crystal; space group; system; method; remark; result
trigonal ordered Ti0.25Zr0.75S0.25Se1.75; P3m1; +0.5% biaxial strain in the (0001) plane; rVV10; doubtful: the gap is so narrow that the bands may be crossed or inverted; calculated band gap 0.1 eV
orthorhombic Co2SrO3; Cmmm; -; HSE06; doubtful: the cell isn't fully relaxed; E_f -1.7 eV atom⁻¹
cubic FeMoCr2; Fm-3m; -; r2SCAN; "not the ground state; doubtful"; mean atomic volume 13 A^3/atom
orthorhombic MoYN3; Pmc21; -; PBEsol; -; E_f -1.0 eV atom⁻¹
Ba4Pd3PtTe4; C2; -; SevenNet-l3i5 (machine-learned potential); -; "polycrystalline transverse sound velocity 1.667 km s⁻¹; elastic-constant Debye temperature TD 178.9 K"
triclinic ordered Si0.25Ge0.75S1.5Se0.5; P1; -; HSE06+D3(BJ); -; calculated band gap 2.7 eV
orthorhombic In2AlMg; F222; -; r2SCAN; -; calculated band gap 0.0 eV
orthorhombic Be3SO2; Cmc21; -; PBEsol; doubtful; directionally averaged hole effective mass (harmonic mean) 1.471 mₑ
hexagonal InV4C2As; P-6m2; -; PBEsol; -; E_f -0.5 eV atom⁻¹
orthorhombic ZnAg2GeS2Se2; Fmm2; -; MVS; -; electron effective mass m* 0.20 mₑ
tetragonal ordered Mg0.5Hg0.5SnP2; I-4; -1.6% uniaxial strain along [001]; LMBJ; -; calculated band gap 1.2 eV
MgGa2; C2/c; -; PBEsol; -; average Ga-site bond length (10 nearest neighbors) 2.902 Å